According to r²SCAN, F on O's site in amorphous In-Ga-Zn oxide (In:Ga:Zn = 2:3:1) (charge +1, as a fluoride ion, with F bonded to Ga at 1.94 Å, In at 2.26 Å, Zn at 2.32 Å) (remark: a learned potential made the glass) has a highest harmonic vibrational frequency of the defect atoms (host fixed) of 418 cm⁻¹ and a net Bader charge of that fluorine atom of -0.80 e.

According to r²SCAN, C_Si + H near the Si<sub>3</sub>N<sub>4</sub>/Si(001) interface (at a depth of 3.8 Å in the Si from interface 1) (remark: one site in one model; not checked against measurements) has a ΔE<sub>rxn</sub> for passivation (ref. molecular H<sub>2</sub>, E<sub>F</sub> at Si midgap, neg. = exothermic) of -0.41 eV.

According to HISS, Sb incorporated on the Zn sublattice in wurtzite ZnO (spin state with total moment 0 μB for defect charge +3 and 1 μB for defect charge +2, metastable form of the defect at charge +3) (remark: one charge is never the lowest (negative U); such values missed their lab check) has a ΔE<sub>rel</sub> at q = +3, initial geometry q = +2 of 1.15 eV, a Huang-Rhys parameter for charge state +3, from the relaxed geometry of charge state +2 of 20, a ħΩ (charge +3, +3/+2 configuration coordinate) of 54 meV, a ħΩ (charge +2, +3/+2 configuration coordinate) of 46 meV and an emission FWHM at 0 K for hole capture in charge state +2 of 0.59 eV.

At the PBEsol ΔSCF on r2SCAN+rVV10 geometries level, a Cl atom (bonded to Ga, and to Si of the surface; one of 2 alike) of intact adsorbed GaCl3 on CoSi<sub>2</sub>(111) (bare, Si-Co-Si termination) (surface coverage 0.91 nm⁻²) (remark: its lab check passed, but had no case like this; partly dissociated, with a bond stretched by over 18%; at best metastable, as a reacted form is lower) shows a binding energy of the Cl 2p3/2 photoemission line (zero at the Fermi level, calibrated using one measured line) of 198.73 eV.

According to DD-PBE0 on r2SCAN geometries, Co interstitial in a-TeO<sub>2</sub> (defect charge +3, E<sub>F</sub> at mid-gap, mean over cells (lowest-energy site in each)) (remark: not checked against measurements; a learned potential made the glass) has a solution energy relative to an isolated Co atom of -3.50 eV.

At the r2SCAN+rVV10 level, In-doped rutile TiO<sub>2</sub> with 1 In replacing Ti and 1 interstitial H per 16 formula units (lowest-energy configuration in the search, zero-stress geometry, symmetry P1, a ≤ b along the parent rutile axes) (remark: this method missed its lab check; the rutile cell can't hold a distortion that may lower it; the cell is polar, so this may be a frozen ferroelectric's response; undoped rutile TiO2 comes out much too soft) shows a frequency of the a-polarised soft phonon of 56 cm⁻¹, a frequency of the b-polarised soft phonon of 62 cm⁻¹, a soft phonon frequency for polarization along c of 56 cm⁻¹, a relative weight of the soft mode in the phonon part of the permittivity (E ∥ a) of 0.10, a relative contribution of the soft mode to the lattice dielectric constant along b of 0.12 and a fraction of the c-axis ionic permittivity due to the soft mode of 0.22.

At the r2SCAN+rVV10 level, a short-circuited Ru(0001)/ZrO<sub>2</sub>(111)/Ru(0001) capacitor with a polar Pca2_1 film (6 cation planes thick, hcp Ru strained to fit the film, abrupt single-domain model, polarization counted from cubic fluorite, with 1/2 F added for each outermost cation at its top interface, polarized toward the top interface, at the interface that the polarization points toward) (remark: not checked against measurements; the film became distorted at an interface; the film reconstructed here) shows an areal density of contacts between fluorine in the film and ruthenium in the electrode of 4.4 per nm², a minimum d(F–Ru) across the interface (film F, electrode Ru) of 2.07 Å, a mean separation of film F and electrode Ru atoms in contact across the interface of 2.11 Å, an areal density of contacts between oxygen in the film and ruthenium in the electrode of 6.6 per nm², a minimum d(O–Ru) across the interface (film O, electrode Ru) of 2.10 Å and a mean separation of film O and electrode Ru atoms in contact across the interface of 2.22 Å.

At the r2SCAN+rVV10 level, the band of the umbrella of CH3 bonded to Si (3 modes per cell) at the reacting site before the step O-SiMe3* + WF6 → O-WF5* + SiMe3F (earlier: SiMe3(NMe2) binds at O-H and loses NMe2 as HNMe2) on Q³ α-cristobalite SiO<sub>2</sub>(101) surface (4.9 SiOH nm⁻²) (computational cell 1.6 nm² in area) (remark: not checked against measurements) shows an IR intensity per cell with the field normal to the surface of 19 km/mol.

According to HSE, a complex of Ca incorporated on the Al sublattice and an interstitial H atom in corundum (Al<sub>2</sub>O<sub>3</sub>) (charge +2, spin 1, about C1 symmetry, nucleus: Al with 6 O at 1.80 to 2.12 Å, 5.85 Å from the atom with the most spin) (remark: the isotropic part lacks core polarization) has an isotropic component of the aluminum-27 hyperfine interaction of -12.2 MHz and an axial part b of the aluminum-27 hyperfine interaction (A∥ = A<sub>iso</sub> + 2b) of 0.28 MHz.

According to r2SCAN on r2SCAN+rVV10 geometries, a Ru atom (bonded to 4 C, and to 2 Ru and 2 Al of the surface) of intact adsorbed (benzene)(1,3-cyclohexadiene)ruthenium on pristine RuAl (110) facet (surface coverage 1.00 nm⁻²) (remark: partly dissociated, with a bond stretched by over 18%; at best metastable, as a reacted form is lower) has a Bader charge on Ru in the ground state of -0.15 e, a Q<sub>Bader</sub> of Ru (final state, incl. core-hole charge) of -0.44 e and a core-hole-induced increase in the adsorbate's Bader electron count (overestimates CT) of 1.07.

According to r2SCAN ΔSCF on HSE06 geometries, an O atom (bonded to 2 Si at 1.62 to 1.63 Å with an angle of 139°; 3.2 Å from the defect's centre; 3.5 Å into the amorphous SiO2 from the other interface) at interstitial C (charge -1; spin moment 1 μB; 4.5 Å into the amorphous SiO2 from the interface) in a stack of SiO2 on 4H-SiC(11-20) (remark: atoms' shifts narrowly missed their lab check; one small model of the interface; the mean of any spin-split line) has an O 1s binding energy shift with respect to the same atom without the defect of -0.32 eV.

According to rev-vdW-DF2, Ni(CH3C(O)CHC(CH2)O)(acac) adsorbed on Al-terminated NiAl(100) (acac: acetylacetonate) (remark: some starts fell apart, so it may be short-lived) has an adsorbate net charge from Bader charge analysis of -5.45 e, a work function change upon adsorption at one adsorbate per 1.49 nm² of -0.54 eV and a top harmonic vibrational frequency of the adsorbed species of 3057 cm⁻¹.

At the optB86b-vdW on r2SCAN geometries level, rhenium impurity atoms dissolved in RuTi [Pm-3m] (Δμ<sub>i</sub> ≤ 0 and vacancy E<sub>f</sub> ≥ 0 as the only bounds on the rich limits, no limits from other compounds) (remark: the same calculation in r2SCAN missed its lab check) shows an equilibrium E<sub>a</sub> for Ru-vacancy-assisted diffusion from the ground-state site, Ru-rich of 7.06 eV and an activation energy for Ru-vacancy-mediated diffusion at equilibrium under Ti-rich conditions, referenced to the most stable site of 5.53 eV.

According to DD-PBE0 on HSE06 geometries, a substitutional Hf impurity in C [Fd-3m] (Q = +1, S = 1/2, point group ~Cs) has a combined contribution of all carbon atoms to the net spin magnetisation of 0.86 electrons and a combined contribution of all hafnium atoms to the net spin magnetisation of 0.14 electrons.

According to r²SCAN, an O vacancy with added Cl near the SiO<sub>2</sub>–Si<sub>3</sub>N<sub>4</sub> interface (0.2 Å from interface 1 on the amorphous Si<sub>3</sub>N<sub>4</sub> side) (remark: one site in one model; not checked against measurements) has a binding energy of Cl relative to a free Cl atom (positive if bound), charge state 0 before and after binding of 1.64 eV and an energy released on binding a free Cl atom, with the Fermi level at the valence-band maximum of amorphous Si<sub>3</sub>N<sub>4</sub> of 3.37 eV.

At the r²SCAN level, a gallium dangling bond back-bonded to three N atoms with an O atom added, near the interface of SiO<sub>2</sub> on the polar faces of Al<sub>0.25</sub>Ga<sub>0.75</sub>N (site in Al<sub>0.25</sub>Ga<sub>0.75</sub>N, distance to interface 1 = 0.6 Å, Al<sub>0.25</sub>Ga<sub>0.75</sub>N(0001) metal face next to SiO<sub>2</sub>) (remark: one site in one model; the site was built around H, so may be tight; a lower structure may be missing; the passivant also bonds to other atoms; not checked against measurements) shows an energy of reaction for passivation, with the atomic chemical potential fixed by O<sub>2</sub> molecules and E<sub>F</sub> at the centre of the Al<sub>0.25</sub>Ga<sub>0.75</sub>N band gap (negative if energy is released) of -1.59 eV and a passivation reaction energy (negative if exothermic) from H2O, releasing H2 (Fermi level at mid-gap of Al0.25Ga0.75N) of 0.89 eV.